Calculated properties

Ge (Fd-3m) with Be on 0.781% of the Ge sites (3.4×10²⁰ cm⁻³), periodic array of neutral dopants, at the undoped r2SCAN lattice, no spin-orbit coupling, conduction band edge taken at L; TASK on r²SCAN geometries (remark: the same calculation in HSE06 missed its lab check; the band edge that is followed isn't the host's outermost in this method); calculated change in the band gap on doping (between the host-like band edges): -0.044 eV
clean (001)-oriented monoclinic HfO₂ surface, surface O atom (bonded to 2 Hf, and to Si of the adsorbate; level with the adsorbate-free surface's top heavy atom) beside intact adsorbed SiF4, areal coverage of 0.95 per square nanometer; HSE06 ΔSCF on r²SCAN+rVV10 geometries (remark: its lab check passed, but had no case like this; the surface is metastable, as it has a lower form; at best metastable, as a reacted form is lower; a bond of the surface opens); core-level O 1s binding energy (from the vacuum level of the adsorbate-free surface, calibrated to one measured line): 537.43 eV; core-level O 1s binding-energy shift (relative to the substrate's own line): 1.39 eV